zinc-blende Si0.5Ge0.5, hydrogen in an interstitial position, ordered alloy, lowest-energy configuration along the migration path
functional: HSE06 hybrid DFT
remark: not checked against measurements
minimum principal component of the elastic dipole tensor, charge state +1, Fermi level at the valence band maximum (positive for expansion): 4.3 eV
middle principal elastic dipole moment at charge +1, Fermi level at VBM (sign convention: positive expands the crystal): 4.3 eV
most positive principal value of the elastic dipole tensor for charge state +1, Fermi level pinned at the VBM (positive for an expansive defect): 8.8 eV

wurtzite AlN co-doped with Ca (16.7% of cation sites) and Ti (16.7% of cation sites), (0001) monodomain film, in-plane biaxial strain -3%, a single quasi-random Al32Ca8Ti8N48 configuration
functional: GGA-PBEsol
remark: not checked against measurements
elastic constant C11: 293 GPa
elastic constant C12: 149 GPa
elastic constant C13: 121 GPa
elastic constant C33: 284 GPa
elastic constant C44: 62 GPa

single gas-phase pair of neutral Sb and W atoms, lowest electronic state found, head-on collision, vs. center-of-mass energy
functional: scalar-relativistic Hartree-Fock
remark: not checked against measurements
distance of closest approach r_0 at E = 300 eV: 0.998 Å
distance of closest approach r_0 at E = 1000 eV: 0.746 Å
distance of closest approach r_0 at E = 3000 eV: 0.549 Å

NH2- and NH-covered beta-phase Si3N4(0001) (6.0 and 6.0 per nm², respectively), C atom (in C7H13HfN2; bonded to 3 H and N; one of 2 alike) of the adsorbed product of the step N-Hf(C5H5)(NMe2)2* + NH3 → N-Hf(C5H5)(NH2)(NMe2)* + HNMe2 (earlier: HfCp(NMe2)3 binds at N-H and loses NMe2 as HNMe2), surface concentration Γ = 0.67 nm⁻²
functional: HSE06 ΔSCF on r²SCAN+rVV10 geometries
remark: its lab check passed, but had no case like this; the product may have lower forms
E_B(C 1s) (adsorbate-free surface E_vac = 0, calibrated to one experimental line): 289.73 eV